DFT (r2SCAN) predicts that the (11-20) facet of SrHOCl in No. 186 (film 10.3 angstroms in thickness) has an E_vac − E_VBM of 6.07 eV. DFT (r2SCAN) predicts that the (010) facet of SrInClBr2 in No. 11 (film 9.4 angstroms in thickness) has an E_vac − E_VBM of 5.92 eV. DFT (r2SCAN) predicts that the (001) facet of scheelite CeNbO4 (film 5.6 angstroms in thickness) has an E_vac − E_VBM of 3.81 eV. HSEsol gives a free-standing 2D crystal of GaAlS3 in No. 36 (thickness 1 layer) an E_vac − E_VBM of 7.44 eV. TPSS gives the (11-20) surface of Ga2Al3P5 in R3m (7.7 Å film) an E_vac − E_VBM of 5.63 eV. rev-vdW-DF2 gives a free-standing 2D crystal of SnSSe in No. 10 (2-layer stack) an E_vac − E_VBM of 6.28 eV. DFT (LDA) gives a free-standing 2D crystal of Hf3TiS2Se6 in No. 5 (2-layer stack) an E_vac − E_VBM of 5.73 eV. DFT (r2SCAN) predicts that the (010) facet of Tl2Cu2HfSe4 in No. 12 (film 3.8 angstroms in thickness) has an E_vac − E_VBM of 5.34 eV. hybrid DFT (HSE06) predicts that Al substituting for Ge in a sheet of GeO (25% Al) (remark: doubtful) has an E_vac − E_VBM of 4.30 eV. hybrid DFT (HSE06) gives the (001) facet of Sr2Sc2O5 in No. 12 (film 11.1 angstroms in thickness) an E_vac − E_VBM of 6.20 eV. hybrid DFT (HSE06) gives a free-standing 2D crystal of ordered InTe0.5S0.5 (remark: doubtful) an E_vac − E_VBM of 6.17 eV. PBEsol+D3(BJ) gives the (010) surface of CsTlTeSe2 in C2/m (5.4 Å film) an E_vac − E_VBM of 3.76 eV. DFT (LDA) predicts that the (010) facet of AgGaS2 in No. 33 (film 4.0 angstroms in thickness) has an E_vac − E_VBM of 6.27 eV. HSE06+D3(BJ) gives a free-standing 2D crystal of CrTe2I in No. 12 (2-layer stack) an E_vac − E_VBM of 5.57 eV. HSE06+D3 gives a free-standing 2D crystal of AlOCl in No. 29 (thickness 1 layer) an E_vac − E_VBM of 9.13 eV. HISS predicts that the (100) facet of ordered AlAs0.6Sb0.4 in No. 44 (film 8.3 angstroms in thickness) has an E_vac − E_VBM of 5.88 eV. DFT (PBEsol) gives the (010) facet of Sr2SnO2S2 in No. 12 (film 9.5 angstroms in thickness) an E_vac − E_VBM of 3.68 eV. r²SCAN+D4 predicts that the (100) facet of CdZn2SSe2 in No. 119 (film 8.0 angstroms in thickness) has an E_vac − E_VBM of 5.86 eV. hybrid DFT (HSE06) gives the (11-20) facet of GeHfO3 in No. 160 (film 5.8 angstroms in thickness) an E_vac − E_VBM of 6.77 eV. DFT (r2SCAN) predicts that the (100) facet of W2MoVO8 in No. 35 (film 10.2 angstroms in thickness) (remark: doubtful) has an E_vac − E_VBM of 4.50 eV. hybrid DFT (HSE06) predicts that the (100) facet of FrGaSSe in No. 2 (film 11.1 angstroms in thickness) has an E_vac − E_VBM of 5.75 eV. DFT (r2SCAN) gives the (010) surface of MgHg4Te5 in R3m (4.6 Å film) an E_vac − E_VBM of 5.36 eV. DFT (PBEsol) gives a neutral Te-on-W antisite defect (12-fold site) in a sheet of WSTe (supercell size: 36 atoms) (remark: doubtful: the cell isn't fully relaxed) an E_vac − E_VBM of 4.63 eV. DFT (r2SCAN) gives the (001) facet of SrTcO3 in No. 12 (film 8.2 angstroms in thickness) an E_vac − E_VBM of 3.91 eV. DFT (LDA) gives a thin film exposing the (001) face of BaMgS2 (film thickness ~9 Å, plane indexed on the ordered lattice) an E_vac − E_VBM of 4.65 eV. DFT (LDA) predicts that the (010) facet of Tl3Cd2I7 in No. 55 (film 22.1 angstroms in thickness) has an E_vac − E_VBM of 5.72 eV. HSE12s gives the (100) facet of Ba4BiI5 in No. 71 (film 10.3 angstroms in thickness) an E_vac − E_VBM of 3.50 eV. HSE06+D3 predicts that a sheet of HgBr2 in P-3m1 (1 layer) has an E_vac − E_VBM of 7.74 eV. hybrid DFT (HSE06) gives the (010) facet of In3GaPSb3 in No. 8 (film 8.8 angstroms in thickness) an E_vac − E_VBM of 5.08 eV. N12-SX gives the (11-20) facet of HgSbP in No. 156 (film 7.7 angstroms in thickness) (remark: doubtful: this k-mesh is coarse for a metal) an E_vac − E_VBM of 4.47 eV. DFT (LDA) gives a (110) film of CsSnS3 (about 7 Å thick) an E_vac − E_VBM of 5.28 eV. DFT (r2SCAN) predicts that the (100) facet of Tl2ZnSiTe4 in No. 121 (film 16.7 angstroms in thickness) has an E_vac − E_VBM of 5.61 eV.